Na2ThMoO6 (space group Cmc21, No. 36)
functional: DD-r2SCANH with spin-orbit coupling
DD-r2SCANH minimum direct gap minus fundamental gap: 0.11 eV

KInTe2 (space group I4/mcm, No. 140)
functional: DD-r2SCANH with spin-orbit coupling
DD-r2SCANH minimum direct gap minus fundamental gap: 0.38 eV

KHg4InGa4Se6S6 (space group P1)
functional: DD-r2SCANH with spin-orbit coupling
DD-r2SCANH minimum direct gap minus fundamental gap: 0.00 eV

CuAu2NbSe4 (space group P-42m)
functional: DD-r2SCANH with spin-orbit coupling
DD-r2SCANH minimum direct gap minus fundamental gap: 0.42 eV

Mg3Se2S (space group Immm, No. 71)
functional: DD-r2SCANH with spin-orbit coupling
DD-r2SCANH minimum direct gap minus fundamental gap: 0.08 eV

Si3O3N2 (space group Cmc21, No. 36)
functional: DD-r2SCANH
DD-r2SCANH minimum direct gap minus fundamental gap: 0.06 eV

Sr2La2Sc2O7S (space group Cmmm, No. 65)
functional: DD-r2SCANH with spin-orbit coupling
DD-r2SCANH minimum direct gap minus fundamental gap: 0.00 eV

CoOsSiP7 (space group Pc)
functional: DD-r2SCANH with spin-orbit coupling
DD-r2SCANH minimum direct gap minus fundamental gap: 0.05 eV

MgBeSi2C3 (space group P63/mmc)
functional: DD-r2SCANH
DD-r2SCANH minimum direct gap minus fundamental gap: 1.41 eV

LiAlC (space group R-3m, No. 166)
functional: DD-r2SCANH
DD-r2SCANH minimum direct gap minus fundamental gap: 0.90 eV

Ba3Sc2O6 (space group I4/mmm, No. 139)
functional: DD-r2SCANH with spin-orbit coupling
DD-r2SCANH minimum direct gap minus fundamental gap: 0.00 eV

LiZnBeAlS4 (space group Pc, No. 7)
functional: DD-r2SCANH with spin-orbit coupling
DD-r2SCANH minimum direct gap minus fundamental gap: 0.00 eV

Ga2Al2GeSb2Te (space group C2, No. 5)
functional: DD-r2SCANH with spin-orbit coupling
DD-r2SCANH minimum direct gap minus fundamental gap: 0.14 eV

wurtzite-derived Zn3MoN4
functional: DD-r2SCANH with spin-orbit coupling
DD-r2SCANH minimum direct gap minus fundamental gap: 0.29 eV

PbThI6 (space group P-31c)
functional: DD-r2SCANH with spin-orbit coupling
DD-r2SCANH minimum direct gap minus fundamental gap: 0.00 eV

Si7B5C7 (space group Cm, No. 8)
functional: DD-r2SCANH
DD-r2SCANH minimum direct gap minus fundamental gap: 0.11 eV